DFT results

AlMe2Cl adsorbed on chlorinated monoclinic HfO2(-111), with 2.3 terminal Cl and 6.9 bridging Cl per nm², coverage 0.76 per nm², intact by r²SCAN+rVV10 → shortest Al_ads–Cl_surf bond distance 2.46 Å, largest-magnitude change in Al-Cl bond length on adsorption (signed) 0.056 Å, largest-magnitude change in Al-C bond length on adsorption (signed) 0.011 Å
AlEt3 adsorbed on Ge(100)-(2×1), with one Cl on each dimer atom, coverage 0.78 per nm², intact by r²SCAN+rVV10 (remark: at best metastable, as a reacted form is lower in r2SCAN+rVV10) → shortest Al_ads–Cl_surf bond distance 2.76 Å, largest-magnitude change in Al-C bond length on adsorption (signed) 0.015 Å
AlMe2Cl adsorbed on Cu(100), with half a layer of Cl in fourfold hollows (c(2×2)), coverage 0.99 per nm², intact by r²SCAN+rVV10 → shortest Al_ads–Cl_surf bond distance 2.64 Å, largest-magnitude change in Al-Cl bond length on adsorption (signed) 0.026 Å